Calculated properties

When Mg at the In position (Mg_In) in monoclinic In₂SSe₂ (C2/m, #12) (on the 4i (0.34, 0, -0.0) site) is calculated with DD-RSH-CAM (remark: further charges may be stable; The perfect crystal gains by a distortion that a defect or a carrier set off in another calculation, so it is probably unstable at 0 K, and these numbers are for the undistorted form), the transition level above valence band (+3/+1) is 0.42 eV, the transition level below conduction band (+3/+1) is 1.94 eV, the transition level above valence band (+1/-1) is 0.67 eV and the transition level below conduction band (+1/-1) is 1.69 eV.
We ran DD-RSH-CAM on Br at the Te position (Br_Te) in α-GaGeTe (remark: further charges may be stable) and found that its transition level above valence band (+1/-1) is 0.87 eV and its transition level below conduction band (+1/-1) is 0.12 eV.
We ran HSE06 on interstitial Mg (Mgᵢ) diffusion in CSi (3C, doubly positive) (remark: this method missed its lab check) and found that its migration barrier (in all three dimensions) is 2.61 eV.
We ran r2SCAN on tetragonal O₄SbV (100) (I4₁md, #109) (O-terminated, with VSbO₂ beneath) and found that its theoretical gap at face is 0.00 eV.
We ran r2SCAN+U on monoclinic BaF₇FeMn (010) (P2₁/c, #14) (F-terminated, with F beneath) and found that its moment within spheres of topmost atoms (Fe) is 3.98 μB and its moment within spheres of topmost atoms (Mn) is 4.10 μB.
When P on Se's site next to Ta on W's site in 2H-WSe2 (P63/mmc) is calculated with r2SCAN, the binding energy (positive if they attract) (P_Se(0) + Ta_W(-1) → P_Se–Ta_W(-1)) is -0.19 eV and the binding energy (positive if they attract) (P_Se(-1) + Ta_W(-1) → P_Se–Ta_W(-2)) is -0.63 eV.
When the (001) surface of Ag2CuPSe4 (I-4) (ending in Ag (out of AgCu) over 2 Se, from the bulk band edges) is calculated with r2SCAN, the electron affinity is 4.4 eV.
When a neutral Fe monovacancy (V_Fe) in epsilon-FeSi (P2₁3, #198) (at the Fe-rich extreme) is calculated with r2SCAN, the unrelaxed formation energy is 1.56 eV and the change of net moment is 2.2 μB.
We ran r2SCAN with HSE06 band edges on O at the P position (O_P) in orthorhombic MgP₂Si (Pna2₁, #33) (under growth conditions most conducive to the defect, on the 4a site at (0.05, 0.61, 0.36)) and found that its formation energy with Fermi level at valence band top (charge +1) is 0.91 eV, its formation energy with Fermi level at valence band top (charge 0) is 2.06 eV and its formation energy with Fermi level at valence band top (charge -1) is 3.51 eV.
We ran r2SCAN on ζ-Cu₁₀Sn₃ (101̄1) (P6₃/m, #176) (Sn-terminated, with Cu beneath) and found that its work function is 4.6 eV.
When S migration by the interstitial mechanism in YOF (R-3m) (rhombohedral, charge +2) is calculated with r2SCAN (remark: In r2SCAN a form with the displaced host atom further from the guest, or the host further rearranged, lies up to 0.6 eV below the lowest compact form; In r2SCAN the search met a form with two or more host atoms on other elements' sites, 2.3 eV under the path's top), the migration barrier (within the (0 0 1) plane) is 1.60 eV and the upper bound on the migration barrier (in all three dimensions) is 3.21 eV.
When a neutral Hf monovacancy (V_Hf) in Hf₂La₂O₇ pyrochlore (at the Hf-rich extreme) is calculated with r2SCAN, the unrelaxed formation energy is 19.29 eV and the change of net moment is 2 μB.
We ran HSE06 on N on O's site in bixbyite In2O3 (Ia-3) and found that its zero phonon line (hole capture at charge -1) is 1.93 eV, its relaxation energy (hole capture at charge -1) is 0.90 eV, its mean phonon energy (hole capture at charge -1) is 47 meV, its lower bound on the Huang Rhys factor (hole capture at charge -1) is 19.2, its classical barrier to nonradiative capture (hole capture at charge -1) is 0.29 eV and its emission peak if radiative (hole capture at charge -1) is 1.03 eV.
We ran r2SCAN on orthorhombic IrSiTb (100) (Pnma, #62) (terminated by half a layer of Tb, with Ir, Si, Si, Ir, 2 Tb and Ir beneath) and found that its surface energy is 1.7 J/m².
We ran r2SCAN+rVV10 with HSE06 band edges on Mg at the Cu position (Mg_Cu) in chalcostibite CuS₂Sb (defect formation energy minimized over growth conditions) and found that its formation energy with Fermi level in mid gap is 0.80 eV.
When Li at the Al position (Li_Al) in w-AlN is calculated with HSE06 (remark: another spin is within 0.1 eV), the net spin moment (charge +1) is 3 μB.